First-principles data

Task: estimate the HSE06 on r2SCAN geometries result for an O atom (bonded to 2 In and 2 Zn at 2.02 to 2.15 Å) in low-density amorphous structure of InGaZnO$_4$ at 5.24 grams per cubic centimetre (non-defective cell, melt-quench realization 5) (remark: such values missed their lab check; a learned potential made the glass).
Answer: ¹⁷O quadrupolar coupling constant C_Q 1.62 MHz